Simulation summary

1. Hf2N2S in P-3m1, Nb_Hf defect: HSE (remark: further charges may be stable) transition level above valence band (+1/0) 1.67 eV, transition level below conduction band (+1/0) 0.09 eV
2. Mg2CdZnS4 in I-42m, (101) surface, ending in half a plane of Mg over S, from the bulk band edges: r²SCAN electron affinity 3.33 eV
3. (100) Heusler BiPd2Y surface, top layer a half-occupied layer of Pd, then YBi: r²SCAN work function 4.02 eV
4. Pt3Ta in Pmmn, Vac_Pt[0] defect, 2b site (0.25, 0.75, 0.16), under Pt-rich conditions: r²SCAN formation energy 1.41 eV
5. (100) Mn3Co2O8 surface in Pmn21, top layer Mn (out of MnO), then O (out of MnO) and O, from the bulk band edges: r²SCAN+U ionization energy 5.76 eV
6. 4H-aluminum nitride, Mg_Al defect, 2a position with (x, y, z) = (0, 0, 0): HSE (remark: further charges may be stable) transition level above valence band (0/-1) 0.74 eV, transition level below conduction band (0/-1) 4.57 eV; vs lab value: AlN (wurtzite, P63mc): defect level above the valence band = 510 meV (for Mg, acceptor activation energy), defect level above the valence band = 0.51 eV (for Mg, acceptor)
7. Cd2GeSiP4 in I-4, As_Si defect: r²SCAN with HSE06 band edges zero phonon line (hole capture at charge 0) 1.38 eV, relaxation energy (hole capture at charge 0) 0.21 eV, mean phonon energy (hole capture at charge 0) 34 meV, lower bound on the Huang Rhys factor (hole capture at charge 0) 6.3, classical barrier to nonradiative capture (hole capture at charge 0) 1.59 eV, emission peak if radiative (hole capture at charge 0) 1.17 eV
8. (211) TlTh2 surface in I4/mcm, top layer Tl, then Th: r²SCAN work function 3.55 eV
9. (011) AlCuTeSe surface in I212121, top layer Te, then Al, from the bulk band edges: HSE ionization energy 5.58 eV
10. diamond-cubic Ge in Fd-3m, C on Ge's site next to Sn on Ge's site: HSE binding energy (positive if they attract) (C_Ge(0) + Sn_Ge(0) → C_Ge–Sn_Ge(0)) 0.32 eV
11. molybdenum dinitride in P63/mmc, C_N defect, equilibrated with the crystal's decomposition phases: r²SCAN with HSE06 band edges formation energy with Fermi level in mid gap 0.72 eV
12. NaAu2 in Fd-3m, (111) surface, ending in half a plane of Au over Na: r²SCAN outer atoms move out from slab middle (Au) 0.00 Å
13. TaW in Fd-3m, (111) surface, ending in Ta over W: r²SCAN work function 3.77 eV
14. PtO2N2 in R-3m, Cl on O's site: r²SCAN+rVV10 with HSE06 band edges (remark: further charges may be stable) zero phonon line (electron capture at charge +1) 1.72 eV, relaxation energy (electron capture at charge +1) 0.57 eV, mean phonon energy (electron capture at charge +1) 32 meV, lower bound on the Huang Rhys factor (electron capture at charge +1) 18.2, classical barrier to nonradiative capture (electron capture at charge +1) 0.57 eV, emission peak if radiative (electron capture at charge +1) 1.14 eV
15. (001) SnBa2Te2Se2 surface in P21/m, top layer Ba, then Te, from the bulk band edges: HSE electron affinity 2.45 eV
16. (10-1) Mg5CaSe6 surface in C2/m, top layer Se, then CaMg5Se4, from the bulk band edges: HSE ionization energy 5.45 eV